{"formula": "NiV2O6", "sg": "Amm2, orthorhombic", "xc": "DFT (r2SCAN)", "remark": "doubtful", "CBM effective mass [m_e]": 2.28}
{"formula": "CaCuW2O8", "sg": "P-1, triclinic", "case": "phosphorus at the oxygen position (site 4 of 4), 1/32 substitution", "xc": "DFT (r2SCAN)", "total spin moment per cell [Bohr magnetons]": 3, "maximum spin magnetic moment on a single atom [Bohr magnetons]": 0.684}
{"formula": "Mn6SiGe3", "sg": "R3m", "xc": "DFT (PBEsol)", "atomic volume [Å^3/atom]": 13}
{"formula": "Zr3NiCu2Al3", "sg": "P-62m, hexagonal", "xc": "SevenNet-l3i5 (machine-learned potential)", "incompressibility [GPa]": 118}
{"formula": "MgNi4As2", "sg": "P4_2/mnm, tetragonal", "xc": "r2SCAN+rVV10", "ΔH_f [eV per atom]": -0.3}
{"formula": "Sc5As4Se", "sg": "Immm, orthorhombic", "xc": "DFT (PBEsol)", "θ_D from elastic constants [K]": 422.0}
{"formula": "ZrOsAs", "sg": "P31m, trigonal", "case": "neutral carbon interstitial, 27-atom cell, chemical potentials of the pure elements", "xc": "hybrid DFT (HSE06)", "remark": "doubtful: it includes the strain energy of another functional's geometry", "E_f [eV]": 0.8}
{"formula": "WNi7", "sg": "P-6m2, hexagonal", "xc": "hybrid DFT (HSE06)", "remark": "doubtful: the average over energy may be far from the value at the Fermi level itself, and can even change the other way", "density of electronic states g(E) within roughly 0.4 eV on either side of the Fermi level [states/eV per atom]": 0.567}
{"formula": "GeTe", "case": "sheet", "xc": "r2SCAN+D3(BJ)-ATM", "remark": "doubtful", "IP [eV]": 5.6}
{"formula": "TaV2W3(110) surface", "sg": "P4/mmm, tetragonal", "case": "t_film = 8.8 Å", "xc": "SevenNet-l3i5 (machine-learned potential)", "surface energy [J/m^2]": 3.1}
{"formula": "In4Al2NP5", "sg": "Pm, monoclinic", "case": "silicon at the phosphorus position (site 4 of 5), 1/10 substitution", "xc": "vdW-DF-cx", "remark": "doubtful: the moment doesn't fit the electron count, so bands are partly filled on this k-mesh", "total spin moment per cell [Bohr magnetons]": 0.629, "maximum spin magnetic moment on a single atom [Bohr magnetons]": 0.197}
{"formula": "TcSi", "sg": "P213", "case": "Pb substituting for Si, 1 in 16", "xc": "DFT (LDA)", "density of electronic states g(E) within roughly 0.4 eV on either side of the Fermi level [states/eV per atom]": 0.706}